Calculations on an O atom (bonded to 1 In, 2 Ga and 1 Zn; 2.85 Å from the defect) at interstitial H (charge -1; as a hydroxyl; nearest metals Ga at 2.5 Å, Zn at 2.6 Å, Ga at 2.6 Å, In at 2.8 Å and Ga at 3.0 Å) in amorphous InGaZnO4 (cooled at 270 K/ps) with HSE06 on r2SCAN geometries (remark: such values missed their lab check; a learned potential made the glass; metals trap two of the electrons, and in HSE06 such forms are almost never as stable as charge +1; includes a lasting rearrangement of the glass) yield a quadrupole coupling C_Q of ¹⁷O of 3.40 MHz.